Computed values

Ba3 La1 O9 Ru2 (space group P63/mmc, No. 194) / r2SCAN / m*_DOS (electrons) 2.8 mₑ / effective density of states at the conduction band edge at 300 K 1.2e+20 cm^-3 / energy separation to the next conduction band of the same spin 0.00 eV / hole effective mass m_p* 9.1 mₑ / valence band DOS mass 6.9 mₑ / effective density of states in the valence band at 300 K 4.6e+20 cm^-3
Ca1 F5 Sb1 (space group Cc, No. 9) / r2SCAN / m*_DOS (electrons) 1.7 mₑ / effective density of states at the conduction band edge at 300 K 5.7e+19 cm^-3 / energy of the next conduction band above the lowest one 0.76 eV / hole effective mass m_p* 5.8 mₑ / valence band DOS mass 16 mₑ / effective density of states in the valence band at 300 K 1.7e+21 cm^-3